Simulation summary

At the DFT-PBEsol level, a (001)-oriented Mn2CuAs2O8 surface (P-1, no. 2) (film thickness 12.3 Å) shows a surface energy γ of 0.4 J m⁻².

According to r2SCAN+D3(BJ), a sheet of ScTaO4 (P2/m) (1 layer) has a calculated minimum vertical band gap of 4.093 eV.

At the PET-OMAD-S (machine-learned potential) level, MgPd2In (P4/mmm, no. 123) shows a volume of 16 Å3/atom.

At the DFT-PBEsol level, a (100) surface slab of Nb4SiBi2 (film thickness ~10 Å, plane indexed on the ordered lattice, Ti replacing the outermost Nb atoms) shows an avg. NN distance r_NN of 2.628 angstrom, a vertical distance between the top and bottom atoms of 9.127 angstrom and a nearest-neighbor distance between a substituted site and the rest of the film of 2.498 angstrom.

At the DFT-HSE06 level, the (010) surface of InGaS2Se (Cm) (3.8 Å film) shows a valence band maximum below the vacuum level of 6.7 eV.

At the r2SCAN+D3(BJ) level, a sheet of Hf2TiSe4Te2 (C2/m) (1 layer) shows a cleaving energy of 0.3 J m⁻².

At the HISS level, Ag3As2O8 (P-1, no. 2) shows a density of states within about 0.4 eV of the Fermi energy of 0.215 states/eV per atom.

At the DFT-r2SCAN level, AgAu3Al4O8 (Imm2, no. 44) shows a mean nearest-neighbour (NN) distance of gold for a coordination number of 2 of 2.106 angstrom.

According to PET-OMAD-S (machine-learned potential), a (010)-oriented Sr2CaAu surface (Pnma, no. 62) (film thickness 5.2 Å) has a surface energy γ of 0.4 J m⁻².

At the DFT-r2SCAN level, Na substituting for Ba in rhombohedral BaTiO3 (R3m) (1 in 9) shows a ΔE_sub of 5.1 eV.

At the DFT (LDA) level, a (10-10)-oriented MgYAu2 surface (P6_3/mmc, no. 194) (film thickness 12.0 Å) shows a workfunction of 3.4 eV.

At the DFT-r2SCAN level, the point defect N_C (site 6 of 7) in Ti2Si5C7 (R3m, no. 160) (N doping level: 14.3%) (remark: doubtful: the run may have ended in a false, metastable or unconverged electronic or spin state) shows a M_tot per cell of 0.284 μ_B and a highest spin moment of any atom of 0.191 μ_B.

According to DFT-PBEsol, the (11-20) surface of HfTi2C2 (R-3m) (9.4 Å film) has a density of states within about 0.2 eV of the Fermi energy of 0.737 states/eV per atom.

At the DFT-PBEsol level, the (110) surface of Y5ScAl4 (P4/mmm) (5.0 Å film) shows a surface energy γ of 1.2 J m⁻².

According to DFT-HSE06, the (001) surface of Sc6Rh5Ge (Immm) (13.7 Å film) has a density of states within about 0.2 eV of the Fermi energy of 0.409 states/eV per atom.

At the r2SCAN+rVV10 level, a (001)-oriented Cu2ZrS3 surface (C2/m, no. 12) (film thickness 12.8 Å) shows a surface energy γ of 0.6 J m⁻².